First-principles data

According to PBEsol ΔSCF on r2SCAN+rVV10 geometries, a C atom (bonded to 3 H and N; C-N 1.49 Å; one of 7 alike) of intact adsorbed Sn(NMe2)4 on clean (0001) surface of β-Si3N4 (coverage = 0.67/nm2) (remark: not checked against measurements; the surface is metastable, as it has a lower form) has a XPS chemical shift of C 1s relative to carbon bonded to 3 H and N in gaseous tetrakis(dimethylamino)tin of 0.53 eV.

At the harmonic transition-state theory on rev-vdW-DF2 level, the reaction MoCp(CO)2(NO)* + O* → Mo(CO)2(NO)* + cyclo[CH(O)CHCHCHCH]* on Mo(111) (remark: this method missed its lab check on barriers; the path's real top is probably higher; only an estimate, as no saddle converged) shows a log10 of the reverse rate constant in s⁻¹ at 300 °C, per site at unit coverages of 3.1.

At the G0W0@ωB97X-D3(BJ)//ωB97X-D3(BJ) level, gaseous BMe2(NiPr2) (name: (diisopropylamino)dimethylborane) shows a vertical ionization energy from occupied level 13 (counted from the HOMO, degenerate levels as one) of 14.3 eV, a vertical ionization energy from occupied level 14 (counted from the HOMO, degenerate levels as one) of 15.0 eV, a vertical ionization energy from occupied level 15 (counted from the HOMO, degenerate levels as one) of 16.0 eV, a vertical ionization energy from occupied level 16 (counted from the HOMO, degenerate levels as one) of 16.7 eV, a vertical ionization energy from occupied level 17 (counted from the HOMO, degenerate levels as one) of 18.8 eV and a vertical ionization energy from occupied level 18 (counted from the HOMO, degenerate levels as one) of 19.8 eV.

At the r²SCAN level, the Sc-Li pair (Sc_Ga–Li_Ga) in GaN (charge -2, Cs symmetry, local vibrational mode: the 6th highest of 9, mainly a stretch of N-Li, in a phonon gap) (remark: its lab check passed, but had no case like this) shows an isotope shift Δω of the harmonic mode frequency for the ⁶Li defect relative to the ⁷Li defect of 23.0 1/cm and a ν_harm(¹⁵N) − ν_harm(¹⁴N) for substitution of one N at a distance of 2.05 Å from the defect Li of -6.4 1/cm.

At the r²SCAN level, ZrN in Fm-3m, No. 225 (under (110)[1-10] shear, all other stress components relaxed) shows a ΔV/V0 at shear strain γ = 1.4% of 0.0 %, a ΔV/V0 at shear strain γ = 3.5% of 0.2 %, a ΔV/V0 at shear strain γ = 7% of 0.8 % and a ΔV/V0 at shear strain γ = 10.5% of 1.7 %.

According to r²SCAN, TiO2 in P42/mnm, No. 136 (rutile type, tensile loading in the [100] direction, transverse and shear stresses relaxed) (remark: past the first instability in r2SCAN) has a lateral strain ε_lat parallel to [010] at 32.5% axial extension of -10.3 % and a lateral strain ε_lat parallel to [010] at 35% axial extension of -10.6 %.

At the r2SCAN on HSE06 geometries level, Os on the Si site in α-quartz SiO2 in P3221, No. 154 (charge -1, spin 3/2, about C2 symmetry, nucleus: Si with 4 O at 1.60 to 1.63 Å, 3.01 Å from the atom with the most spin, mean of 2 alike) (remark: the isotropic part lacks core polarization) shows an isotropic hyperfine interaction with the ²⁹Si nucleus of -3.45 MHz and a b(²⁹Si) (A∥ = a + 2b) of -0.77 MHz.

At the transition-state theory with Eckart tunneling on r2SCAN-D4//ωB97X-D3(BJ) level, the metathesis reaction RhF6 + SiCl4 → RhClF5 + SiCl3F in the gas phase (remark: not checked against measurements; in ωB97M-V at 300 °C it's limited by collisions, so only an upper bound; overstated, as the saddle lies below the reactants; a second search found a slower path, over a saddle) shows a log₁₀ of the rate coefficient in cm³ molecule⁻¹ s⁻¹ at 100 °C in the high-pressure limit of -17.4, a log₁₀ of the rate coefficient in cm³ molecule⁻¹ s⁻¹ at 200 °C in the high-pressure limit of -16.6, a log₁₀ of the rate coefficient in cm³ molecule⁻¹ s⁻¹ at 300 °C in the high-pressure limit of -16.1 and a log₁₀ of the rate coefficient in cm³ molecule⁻¹ s⁻¹ at 400 °C in the high-pressure limit of -15.7.

At the RPBE//rev-vdW-DF2 level, the reaction CFO* → CF* + O* on Ru(0001) precovered with 9.8 O per nm² (1.02 nm² cell) (remark: the barrier may be too high, as the path starts above the reactants' lowest state; the layer rearranges into a higher form than its reference, and a lower one may exist) shows a transition-state energy relative to the adsorbed reactant of 1.69 eV, an Ea,rev (from separately adsorbed products) of 1.57 eV and a change in transition-state energy from the clean surface, with both energies relative to the gas of 1.23 eV.

At the r2SCAN with a full core hole level, an O atom (of a hydroxyl; neighbours Ga at 1.98 Å (which has 5 O), Zn at 1.98 Å (4 O), Zn at 2.00 Å (4 O); H at 1.019 Å; 1.02 Å from the defect) at interstitial H (charge +1; as a hydroxyl; nearest metals Zn at 2.3 Å, Ga at 2.3 Å, Zn at 2.4 Å, Ga at 2.6 Å and Ga at 2.6 Å) in amorphous Ga-Zn oxide (Ga:Zn = 1:1) (1 eV broadening, energy scale calibrated to ZnO's measured peak) (remark: such values missed their lab check; a learned potential made the glass) shows a rising-edge energy at 0.25 Mb in the O K-edge absorption spectrum of 534.03 eV, a center of mass of the O K-edge XAS spectrum between 528 and 548 eV of 540.03 eV and an energy position E_max of the only O K-edge XAS maximum of 538.7 eV.

According to optB88-vdW//rev-vdW-DF2, the reaction Ru(acac)2(CO)* → Ru(acac)(CO)* + acac* on Al/Ru-terminated RuAl(110) (acac: acetylacetonate) (remark: the same calculation in rev-vdW-DF2 missed its lab check) has a transition-state energy relative to the adsorbed reactant of 0.25 eV.

At the PBE0-D3(BJ)//ωB97X-D3(BJ) level, the reactant complex of the gas-phase protolysis Si(CH3)2(N(CH3)2)(OCH3) + CH3OH → Si(CH3)(N(CH3)2)(OCH3)2 + CH4 (in the singlet electronic state) (remark: not checked against measurements) shows a H_rel (298 K, separated reactants as zero) of -25.6 kJ mol⁻¹.

According to r²SCAN, a Ga atom (bonded to 5 O at 1.86 to 2.14 Å) in indium gallium oxide (amorphous, 1 In per 5 Ga) (defect-free, melt-quenched sample 6) (remark: such values missed their lab check; a learned potential made the glass) has a C_Q (e²qQ/h) of ⁷¹Ga of -16.0 MHz and an electric-field-gradient (EFG) asymmetry η of 0.83.

At the HSE06-D3(BJ)//r2SCAN+rVV10 level, the reaction Al(NMe2)* + F* + Ga(NMe2)3(g) → Al(NMe2)2* + GaF(NMe2)2(g) at a top Al atom (originally bonded to 3 F and 3 O) on α-Al2O3(0001) slab with a fluorinated surface holding 10.2 F per nm² (with surface reconstruction, 1.37 nm² surface cell) (remark: not checked against measurements; the surface has many rebuilt forms, and lower ones may exist) shows a reaction energy for uptake of the ligand of -0.58 eV.

According to r²SCAN, the N-Ca pair (N_O–Ca_Hf) in baddeleyite-type HfO2 (lowest-energy configuration for each charge state) (remark: its two charges lie on unlike sites or axes; not checked against measurements) has a transition level ε(+1/+2) measured from the VBM of 0.82 eV, a dε(+2/+1)/dP, referenced to the VBM of 5 meV/GPa and a d(EC − ET)/dp, +2/+1 level of 1 meV/GPa.

At the ωB97M-V/C-PCM//B3LYP-D4 level, Si–O scission in Si(OH)3-OH by H3PO4(aq) (2 additional explicit H₂O, etchant at 1 mol L⁻¹, alternative pathway (associative) rather than the lowest found) (remark: this method missed its lab check) shows a Gibbs free energy barrier at 25 °C (largest rise from the reactants or any preceding minimum) of 50.4 kJ mol⁻¹.

According to DD-RSH-CAM, Rh on the Cd site in cadmoselite (CdSe) has a most positive stable charge state of 1 e and a lowest stable charge state of 0.00 e.

At the B2GP-PLYP-D3(BJ)//ωB97X-D3(BJ) level, gaseous Cr(CO)4(NCMe)⁺ (quartet, cation of: (acetonitrile)tetracarbonylchromium) (remark: a ground state's spin is unsure; spin-contaminated) shows a ΔEel(quartet → doublet) of -0.29 eV.

According to r²SCAN, an ordinary near-interface As–As bond in Al2O3/GaAs(001) (As-terminated substrate) (1.5 Å into the GaAs from interface 2, the lower As-terminated (001) face of GaAs against Al2O3, at a site bonded to 1 Al + 1 As + 2 Ga) (remark: one site in one model; one charge is only metastable; a lower state of another sort isn't counted; a charge may be bound only by the small cell; the same calculation in HSE06 missed its lab check) has a Fermi level position above the GaAs VBM where the stable charge state changes between 0 and -1 of 0.97 eV.

According to HISS, interstitial H near the interface of amorphous Al2O3 on SnO(001) (0.0 Å into the SnO from interface 1, bonded to 1 O at charge +1, bonded to 1 Sn at charge -1) (remark: one site in one model; one charge is only metastable; includes a wider rearrangement of the stack; the H stays a proton, with its electrons on the stack's own atoms; its depth differs with its charge; the same calculation in HSE06 missed its lab check) has a Fermi level position above the SnO VBM where the stable charge state changes between +1 and 0 of 2.58 eV.

According to PBEsol on HSE06 geometries, C on N's site next to Si on Al's site in wurtzite AlN in P63mc (charge +1, spin 1/2, about Cs symmetry, nucleus: N with 4 Al at 1.88 to 1.91 Å, 3.02 Å from the atom with the most spin, mean of 2 alike) has a ¹⁴N Fermi contact hyperfine constant of 3.31 MHz, a ¹⁴N anisotropic hyperfine constant b (A∥ = a + 2b) of 3.13 MHz, a CQ(¹⁴N) of 0.35 MHz and a spin density integrated over the atom's Voronoi cell of 0.060 electrons.

At the r²SCAN level, Cl on the Te site in CdTe (lowest-energy configuration for each charge state) (remark: not checked against measurements) shows a charge-state +1 relaxation volume, Fermi level pinned to the valence band edge of -1.9 Å³, a relaxation volume in charge state +1 with the Fermi level at the conduction band minimum of 10.9 Å³, a dE_f/dε_∥ ((001) biaxial strain, tension positive, charge state +1, EF = E_VBM) of 3 meV/% and a slope of defect formation energy vs. tensile strain, uniaxial stress along [110], charge +1, Fermi level at the valence band edge of 2 meV/%.

According to LAK with a full core hole on r2SCAN geometries, an O atom (neighbours Ga at 1.93 Å (which has 4 O), In at 2.20 Å (5 O), In at 2.37 Å (5 O), In at 2.42 Å (6 O); 3.18 Å from the defect) at an O vacancy (charge 0; the missing O was bonded to 2 In and 2 Ga; nearest metals Ga at 1.7 Å, In at 2.3 Å, Ga at 2.4 Å, In at 2.5 Å and Ga at 3.5 Å) in indium gallium oxide (amorphous, 3 In per 1 Ga) (remark: such values missed their lab check; a learned potential made the glass; the structure isn't a minimum in HSE06; it may ionize in a larger cell) has an O K-edge XANES onset shift (same atom, with defect minus without) of 0.64 eV and an E_centroid(with defect) − E_centroid(without defect) for the same atom's O K-edge absorption of -0.14 eV.

At the r²SCAN level, Sn on Ta's site in amorphous Ta50Si20N30 (mean over sites) (remark: not checked against measurements; a learned potential made the glass; sites were chosen for an easy hop of the host's atom) shows a solute–vacancy binding energy for an adjacent Ta vacancy (positive = attraction) of 0.61 eV.

According to RPBE on r2SCAN geometries, Hf diffusion via vacancies in NiAl in Pm-3m, No. 221 (starting pair Hf_Ni–V_Ni, lowest pair with Hf at Al's site, elemental or spontaneous-vacancy rich limits, no competing compounds) (remark: the same calculation in r2SCAN missed its lab check; an upper bound; diffusion in real samples may be far faster) has an activation energy for diffusion including vacancy formation in the nickel-rich limit of 3.13 eV and an activation energy for diffusion including vacancy formation in the aluminum-rich limit of 2.09 eV.

At the r2SCAN+rVV10 level, Zn-doped polar orthorhombic Hf0.5Zr0.5O2 (Pca2₁) with Zn on 3.12% of cation sites and charge-compensating vacancies on 1.56% of O sites (ε = 0% (biaxial), (001) film, Zr16Hf15ZnO63 SQS supercell, uniform P reversal along the tetragonal-mediated path) shows a volume per cation site (TS) of 33.55 Å³ and a theoretical band gap (at the transition state) of 4.36 eV.

At the BEEF-vdW on rescaled rev-vdW-DF2 geometries level, P adsorbed on Si-terminated Mo3Si(110) (1.5 phosphorus atoms per square nanometre, energetically most favourable site) (remark: the same calculation in rev-vdW-DF2 missed its lab check on pure metals) shows a phosphorus adsorption energy ΔE_ads referenced to PH3(g) − 3/2 H2(g) (negative values are exothermic) of -1.22 eV.

At the rev-vdW-DF2 level, 6-atom Ru cluster on CH3-covered Si(111) with full coverage of one CH3 on each top-layer Si atom (most stable structure located, not reacted with the substrate) (remark: the same calculation in r2SCAN+rVV10 missed its lab check; may include a change of the surface itself; an atom lies within the surface; the lowest form lies wholly beneath the top layer; the flat form isn't level) shows an energy per atom relative to the bulk metal of 0.63 eV, a per-atom atomization energy of the supported cluster, to free atoms and the bare surface of 6.53 eV, an energy to split into supported clusters of 4 and 2 atoms of 3.13 eV and an energy to split into supported clusters of 3 and 3 atoms of 3.79 eV.

At the RPBE//rev-vdW-DF2 level, CH3C(CH2)NCH2 adsorbed on Ni/Si-terminated NiSi(010) (axes b < a < c) (remark: the same calculation in rev-vdW-DF2 missed its lab check on binding energies) shows a harmonic-oscillator adsorption free energy at 10 Pa, 200 °C of -0.63 eV, a harmonic-oscillator adsorption free energy at 10 Pa, 300 °C of -0.33 eV and a harmonic-oscillator adsorption free energy at 10 Pa, 400 °C of -0.02 eV.

According to ωB97M-V//ωB97X-D3(BJ), gaseous AsMe2(OtBu) (name: (tert-butoxy)dimethylarsine) (remark: the ion is at best metastable) has an arsenic 4p content of the orbital containing the added electron in the relaxed negative ion of 68 %, an oxygen 2p content of the orbital containing the added electron in the relaxed negative ion of 19 %, a hydrogen 1s content of the orbital containing the added electron in the relaxed negative ion of 5 % and a root-mean-square orbital radius r_rms of the excess electron (relaxed anion) of 2.1 Å.

At the r²SCAN level, an O atom (bonded to 1 In, 1 Ga and 1 Zn; 3.64 Å from the defect) at interstitial H (charge +1; as a hydroxyl; nearest metals Ga at 2.4 Å, Ga at 2.4 Å, Zn at 2.4 Å, Ga at 2.8 Å and Zn at 3.1 Å) in amorphous InGaZnO_x (In/Ga/Zn molar ratio 1/4/1) (remark: such values missed their lab check; a learned potential made the glass; the sign means little, as η is near 1) shows an oxygen-17 quadrupolar coupling C_Q of 5.46 MHz and an electric-field-gradient (EFG) asymmetry η of 0.90.

According to r2SCAN+rVV10, the reaction As-Se + HF → As-F + H-Se of one molecule with one As-Se bond in As2Se3 glass (at the saddle point, site: 2.43 Å As–Se bond selected for low product energy, As coordinated by 3 Se, leaving Se by 2 As, angle to the bond 88°) (remark: a learned potential made the glass; other bonds change too; the highest of 3 saddles) has a partial charge of the attacked arsenic from Bader analysis of 0.60 e, a Bader charge on the leaving Se atom of -0.18 e, a Bader charge q of the F from the incoming molecule of -0.74 e and a Bader charge q(H) of the transferred atom of 0.17 e.